Task: estimate the r2SCAN result for the (101) surface of EuPd2Si2 (I4/mmm) (top layer a half-occupied layer of Eu, then Pd).
Answer: workfunction 2.64 eV